DFT results

Formula	Symmetry	System	Functional	Formation energy [eV]
La2Rh3Co2B4	#69	neutral Rh_La, 33 atoms per supercell, pure elements as reference	MACE-MPA-0 (machine-learned potential)	2.0